Computed values

hydroxylated m-HfO₂(001) slab with 7.6 bridge-bonded OH per nm² of surface, Cl atom (in Cl2HHfO; bonded to Hf; one of 2 alike) of the adsorbed product of the step O-HfCl3* + H2O → O-HfCl2(OH)* + HCl (earlier: HfCl4 binds at O-H and loses Cl as HCl), coverage = 0.95/nm2 by r²SCAN ΔSCF on r²SCAN+rVV10 geometries (remark: not checked against measurements; the product may have lower forms) => Cl 2p3/2 XPS chemical shift referenced to the Cl atom bonded to Hf in the free HfCl₄ molecule -2.73 eV, Cl 2p3/2 BE shift, initial-state part (reference: Cl bonded to Hf in gas-phase HfCl₄) -1.67 eV, Cl 2p3/2 BE shift due to final-state effects, referenced to Cl bound to Hf in HfCl₄ vapor -1.06 eV
bare monoclinic ZrO2(001), etch step HCl(g) → Cl (on 2 Zr) + H (on 1 O), with the surface's O-Zr formed (HCl splitting its H-Cl bond, starting over Zr and O), 1.07 nm² cell by r²SCAN+rVV10 (remark: the surface is metastable, as it has a lower form; charges from the smooth valence density) => sum of the Bader charges of the atoms from the gas phase (products adsorbed) -0.05 e
bare MgO(100), B atom (in B2H6; bonded to 4 H) of reacted B2H6 (rearranged), coverage 0.71 per nm² by HSE06 ΔSCF on r²SCAN+rVV10 geometries (remark: not checked against measurements; other products may be lower) => chemical shift ΔE_b of the boron 1s binding energy relative to boron bonded to 4 hydrogen atoms and to boron in B₂H₆ vapour -3.73 eV
a-InGaZnO (In:Ga:Zn = 1:3:6), Ga atom (bonded to 4 O at 1.83 to 1.86 Å), quenched structure 8, no defects by LAK on r²SCAN geometries (remark: such values missed their lab check; a learned potential made the glass) => ⁷¹Ga quadrupolar coupling constant C_Q -7.2 MHz
a-InGaZnO (In:Ga:Zn = 3:1:1), In atom (bonded to 6 O at 2.13 to 2.24 Å), quenched structure 8, no defects by r²SCAN with semicore states (remark: such values missed their lab check, which had only other elements; a learned potential made the glass) => C_Q(¹¹⁵In) 175 MHz
adsorbed CHC(C)NH on Co/Si-terminated CoSi₂(110) by rev-vdW-DF2 => closest C(ads)–Si(surf) contact 1.85 Å, closest C(ads)–Co(surf) contact 2.07 Å, closest N(ads)–Si(surf) contact 1.83 Å, closest N(ads)–Co(surf) contact 2.05 Å, longest C–C bond in the adsorbed species 1.48 Å, r(C–H) within the adsorbate 1.10 Å
gas-phase protolysis YCp3 + HCOOH → Y(HCOO)Cp2 + CpH by transition-state theory with Eckart tunneling on ωB97M-V//ωB97X-D3(BJ) (remark: this method missed its lab check on rates; overstated, as the saddle lies below the reactants) => log10 rate constant (cm3 molecule-1 s-1, 100 °C, high-P limit) -11.5, log10 rate constant (cm3 molecule-1 s-1, 200 °C, high-P limit) -12.1, log10 rate constant (cm3 molecule-1 s-1, 300 °C, high-P limit) -12.5, log10 rate constant (cm3 molecule-1 s-1, 400 °C, high-P limit) -12.7
H-terminated Ge(111) (one H per surface Ge atom), etch step (*Ge)SiH(OH)2 → *GeH + Si(OH)2(g) (Si(OH)2 leaving), simulation cell of 1.25 nm² by rev-vdW-DF2//r²SCAN+rVV10 (remark: r2SCAN+rVV10 missed its lab check on desorption) => ΔE_rxn (to separated products) 1.67 eV, energy required to desorb the volatile reaction product 0.22 eV
bare Ru(0001), ordered monolayer of the amine C18H39N (R-NH2 → RNH2*, R = octadecyl), 3.97 molecules per nm², 1 per cell by BEEF-vdW on rev-vdW-DF2 geometries (remark: not checked against measurements) => reaction energy per molecule relative to the uncoated surface and gas-phase molecules (negative = favorable) -1.86 eV, bare-surface work function Φ_0 5.23 eV
InGaZnO4 [P2/m], N on O's site next to Zn on Ga's site, with its cations ordered, on the O site with 1 Ga + 3 In neighbours at a mean 2.15 Å, net spin 1 μB at charge +3 and 2 μB at charge +2, in a metastable form at charge +2 by r²SCAN (remark: it has rearranged away from the named sites; an unsure charge correction; such values missed their lab check) => energy released on relaxing charge state +3 from the equilibrium geometry of charge state +2 to its own 0.90 eV, Huang–Rhys factor S for relaxation in charge state +3 from the geometry of charge state +2 36, effective phonon frequency ħΩ for charge state +3 in the +3/+2 configuration coordinate diagram 19 meV, effective phonon frequency ħΩ for charge state +2 in the +3/+2 configuration coordinate diagram 16 meV, spectral width of the emission at T = 0 K (h⁺ capture, initial q = +2) 0.43 eV
Al₇InN₈ [Cm, No. 8], Ptᵢ, atomically ordered alloy by DD-RSH-CAM (remark: a lower state may be missing; this method missed its lab check on levels) => zero-phonon energy for electron capture at a centre of charge +1 3.37 eV, d_FC (electron capture, initial charge state +1) 1.13 eV, average phonon energy ⟨ħω⟩ for electron trapping at a defect of charge +1 58 meV, classical NMP barrier (e⁻ capture, initial charge state +1) 1.12 eV, PL peak position for radiative electron capture by the +1 charge state 2.25 eV, FWHM at 300 K of the luminescence from electron capture by a centre of charge +1 0.67 eV
(001)-oriented polar orthorhombic HfO₂ film (space group Pca2_1) between two short-circuited IrAl(110) electrodes, 8 cation planes thick, CsCl-type IrAl strained to fit the film, abrupt single-domain model, polarization counted from cubic fluorite, polarized from bottom to top, with one O moved from the film's outermost layer into the electrode at the bottom interface, one per 79 Å², neutral cell, planes counted from the interface that the polarization points away from by r²SCAN+rVV10 (remark: not checked against measurements) => average cation Bader charge in cation layer 7 2.65 e, average cation Bader charge in cation layer 8 2.43 e
α-cristobalite SiO2(101) with 4.9 single silanols per nm², band of the O-H stretch of weakly hydrogen-bonded OH bonded to Si (the lower in wavenumber of 2 such; 4 modes per cell) at the reacting site before the step O-H* + MoOCl4 → O-MoOCl3* + HCl, 1.6 nm² cell by GGA-PBEsol (remark: such values missed their lab check in r2SCAN+rVV10) => intensity-weighted mean harmonic frequency 3490 cm-1
In-doped polar orthorhombic ZrO₂ (Pca2₁) with In on 6.25% of cation sites and charge-compensating vacancies on 1.56% of O sites, (111) layer under equibiaxial strain of +2%, one Zr₃₀In₂O₆₃ special quasi-random cell, domain-wall-free switching with interchange of spacer and polar sublayers by HSE06 on r²SCAN+rVV10 geometries => calculated E_gap (at the transition state) 5.12 eV
CoCp2 adsorbed on bare β-Si3N4(0001), molecular adsorbate, areal density 0.67 nm⁻² by HSE06-D3//r²SCAN+rVV10 (remark: not checked against measurements; partly dissociated, with a bond stretched by over 18%; the surface is metastable, as it has a lower form) => adsorption energy E_ads (negative = exothermic) -4.19 eV
cubic gallium(III) phosphide, Ga_P, spin-polarized, total moment 3 μB at charge state +1 and 2 μB at charge state 0 by HISS + one-dimensional multiphonon theory with HSE06 coupling (remark: the spin is unsure; such values missed their lab check badly, and real capture can be far faster) => hole capture cross section by direct multiphonon emission at 300 K for the defect in charge state 0 2.2e-15 cm²
diamond (carbon), Ge_C-Mg_C pair, charge +1, spin 1/2, about Cs symmetry, nucleus: C with 3 C at 1.47 to 1.60 Å and 1 Mg at 1.86 Å, with the most spin by DD-PBE0 on HSE06 geometries => isotropic ¹³C hyperfine coupling constant 58.4 MHz, axial component b of the carbon-13 hyperfine tensor (A∥ = a + 2b) 39.6 MHz, net unpaired spin inside the atomic Voronoi polyhedron 0.325 electrons
CuPd [Pm-3m], in tension along [111], other stresses relaxed by GGA-PBEsol (remark: the same calculation in r2SCAN missed its lab check; in r2SCAN an instability sets in before the peak) => ideal tensile strength σ_ideal at the first Cauchy stress maximum 18.7 GPa
HBr/α-MoO₃(010) adsorption system (10.8 molecules nm⁻², initially clean surface), surface area of 1.29 nm² per cell by r²SCAN+rVV10 (remark: a rebuilt layer, which a real surface needn't reach; from a provisional projection; the slab may be too thin) => Br-Mo ICOHP (avg.), added Br attached to 1 Mo -4.27 eV, average Br–Mo ICOBI of added Br atoms coordinated to 1 Mo 0.96
HF-mediated Si–N bond scission in the SiCN model cluster SiF₃-NHSi(CH₃)₃ in water, 3 extra explicit H2O, [etchant] = 1 M, associative pathway by ωB97M-V/SMD//B3LYP-D4 (remark: this method missed its lab check) => electronic complexation energy (reactant complex minus separated reactants) -20.5 kJ mol⁻¹, electronic energy change from the isolated reactants to the first TS (silicon–fluorine bond formation and 2 hydrogen transfers) -18.0 kJ mol⁻¹, electronic energy of formation of the first intermediate (adduct) from the isolated reactants -57.9 kJ mol⁻¹, electronic energy of the hydrogen-transfer transition state (TS2) referenced to the infinitely separated reactants -56.3 kJ mol⁻¹, INT2 (adduct) electronic energy relative to infinitely separated reactants -88.5 kJ mol⁻¹, relative electronic energy of TS3 (Si–O bond forming, separated reactants = 0) -83.8 kJ mol⁻¹
the reaction W(cyclo[CCHCHCHCH])* → W* + cyclo[CCHCHCHCH]* on W(110) by harmonic transition-state theory on rev-vdW-DF2 (remark: this method missed its lab check on barriers; an adsorbate's ring lies on the surface, and has nearly left its metal; no saddle, and the path may rise further) => decadic logarithm of the forward rate coefficient in s⁻¹ at 200 °C 8.0, decadic logarithm of the forward rate coefficient in s⁻¹ at 300 °C 8.7, decadic logarithm of the forward rate coefficient in s⁻¹ at 400 °C 9.2
amorphous GaZnO_x (Ga/Zn = 1/1), Ga atom (bonded to 4 O; 2.74 Å from the defect) at an O vacancy holding two H (charge +2; as one H on metal and a hydroxyl; the missing O was bonded to 2 Ga and 1 Zn; nearest metals Ga at 1.8 Å, Zn at 2.2 Å, Ga at 2.9 Å, Zn at 3.1 Å and Ga at 3.2 Å) by HSE06 on r²SCAN geometries (remark: such values missed their lab check; a learned potential made the glass) => ⁷¹Ga quadrupolar coupling constant C_Q 10.0 MHz
4H-carborundum, Nb_Si, -1 charge state with 2 unpaired electrons, at the Si k site of the 4H polytype, orientationally averaged, excluding scattering by free carriers by r²SCAN + T-matrix and Boltzmann transport (remark: this method missed its lab check on dopants that give free carriers; the defect's scattering is probably a little low; leaves out scattering by the defect's spin or reorientation; rough, as its electronic state depends on the k-points) => κ_L at 300 K with 1 × 10¹⁷ defects/cm³ 425 W/(m K), phonon thermal conductivity at 300 K and a defect density of 1 × 10¹⁸ cm⁻³ 398 W/(m K), κ_L at 300 K with 1 × 10¹⁹ defects/cm³ 307 W/(m K), phononic thermal conductivity at 300 K with 1 × 10²⁰ defects per cubic centimeter 162 W/(m K)
a free-standing (111) film of 6 cation layers cut from polar orthorhombic (Pca21) ZrO2, polar axis c, with 1 × (OH⁻ added on the positive face and H⁺ added on the negative face), doped with 1 Ti for Zr per 46 Å² cell, dopants in the outermost cation layer at the polarization's negative face by r²SCAN+rVV10 (remark: this method missed its lab check) => Ti segregation energy relative to the film centre (negative if favourable) -0.243 eV per Ti
a-In₂O₃, O atom (bonded to 3 In; 3.35 Å from the defect) at interstitial H (charge +1; as a hydroxyl; nearest metals In at 2.5 Å, In at 2.6 Å, In at 2.6 Å, In at 3.0 Å and In at 3.4 Å) by LAK on r²SCAN geometries (remark: such values missed their lab check; a learned potential made the glass) => ¹⁷O quadrupolar coupling constant C_Q 5.56 MHz
vanadium mononitride (VN) [P6̄m2, No. 187], Be diffusing by the vacancy mechanism, N-site substitutional–vacancy pair, vacancy also on the N site by PBEsol on r²SCAN geometries (remark: not checked against measurements; a structure wasn't relaxed in its final electronic state) => solute–vacancy binding enthalpy at 0 K (positive when the pair is bound) 1.08 eV
anatase titania, Pd_Ti by HSE06 (remark: this charge state isn't settled) => closest palladium–oxygen distance, charge state -2 1.94 Å, palladium displacement from the lattice site in the -2 charge state 0.72 Å, closest palladium–oxygen distance, charge state -3 2.05 Å, palladium displacement from the lattice site in the -3 charge state 0.38 Å
molybdenum mononitride (MoN) [Pnma, No. 62], Feᵢ by PBEsol on r²SCAN geometries (remark: not checked against measurements; the perfect host can distort, which makes this less sure) => Fe defect formation energy (reference: elemental bulk Fe) 3.08 eV
θ-aluminium oxide [C2/m, No. 12], F_O-V_O pair, charge 0, spin 1/2, on the O site with 3 Al at a mean 1.83 Å and the O site with 3 Al at a mean 1.79 Å, about C1 symmetry, nucleus: Al with 5 O at 1.88 to 2.04 Å, 2.84 Å from the atom with the most spin by DD-PBE0 on HSE06 geometries => ²⁷Al C_Q -5.20 MHz, net unpaired spin inside the atomic Voronoi polyhedron 0.248 electrons
clean NiAl(110) slab, etch step CHF3(g) → CHF (on 1 Ni) + 2 F (each on 1 Al) (CHF3 breaking its C-F bond), surface area of 0.92 nm² per cell by transition-state theory on rev-vdW-DF2//r²SCAN+rVV10 (remark: not checked against measurements; its electronic state is in doubt) => log10 of the reaction rate per free site (s⁻¹) from the gas at 1 Torr and 25 °C -10.4, log10 of the reaction rate per free site (s⁻¹) from the gas at 1 Torr and 250 °C -4.2, log10 of the reaction rate per free site (s⁻¹) from the gas at 1 Torr and 600 °C -0.7, log10 k (k in s⁻¹) at 25 °C, starting from the adsorbed state -2.4, log10 k (k in s⁻¹) at 250 °C, starting from the adsorbed state 4.4
elemental silicon-I, B_Si-Siᵢ pair, spin-polarized, total moment 0 μB at charge state +1 and 1 μB at charge state 0 by r²SCAN (remark: one charge is never the lowest (negative U); from an extrapolated curve; such barriers missed their lab check, and real ones can be far lower) => classical electron capture barrier at charge +1 from the configuration coordinate diagram 0.17 eV, electron capture barrier from Marcus theory (initial charge state +1) 0.11 eV, Marcus-theory energy barrier to hole capture, initial charge 0 0.00 eV
dissociation of cyclo[CH₂CH₂CH₂CHCH₂CH₂CHCH]* into COD* and H* on the Ir(100) surface, cod: 1,5-cyclooctadiene by optB88-vdW//rev-vdW-DF2 (remark: the same calculation in rev-vdW-DF2 missed its lab check) => forward activation barrier from the adsorbed reactant 0.51 eV